DFT results

formula  case  functional  remark  intensity-weighted mean harmonic frequency [1/cm]
α-cristobalite SiO2(101) with a single-silanol density of 4.9 nm⁻²  band of the Si-O stretch of OH bonded to Si (mixed with the bend of OH bonded to Si; motion of the slab's own bonds; 4 modes per cell) at the reacting site before the step O-H* + RuCp2 → O-Ru(C5H5)* + CpH, 1.6 nm² cell  PBEsol  such values missed their lab check in r2SCAN+rVV10  905
(2×1)-reconstructed Si(100) surface with each dimer capped by one NH2 and one H and all NH2 on the same side of the row  band of the wag of NH2 bonded to Si (mixed with the Si-N stretch of NH2 bonded to Si; 4 modes per cell) at the reacting site before the step N-H* + HfCl4 → N-HfCl3* + HCl, 1.2 nm² cell  PBEsol  -  517